Simulation summary

[r2SCAN-D4/SMD//B3LYP-D4] the aqueous cleavage of the Si-N bond of Si(OH)3-NHSiH3 (a cluster model of silicon nitride) by F⁻, 4 further explicit waters, etchant at 1 mol/L, associative path (remark: this method missed its lab check; ωB97M-V's Si-N barriers are far below those from measured etch rates): Gibbs energy barrier at 25 °C (largest rise from the reactants or any minimum reached first) = 42.3 kJ/mol, log10 of the Eyring rate per bond in s⁻¹ (25 °C, 1 mol/L of etchant) = 5.4
[PBE0-D3(BJ)/SMD//B3LYP-D4] Si–C cleavage reaction Si(OSiH3)(OH)2–CH3 + F⁻ + NH4⁺ in water (cluster model of low-k OSG), with 3 extra water molecules treated explicitly, 1 mol L⁻¹ preassembled etchant, via an associative pathway (remark: this method missed its lab check): Gibbs energy barrier at 25 °C (largest rise from the reactants or any minimum reached first) = 163.8 kJ/mol, log10 of the Eyring rate per bond in s⁻¹ (25 °C, 1 mol/L of preassociated etchant) = -15.9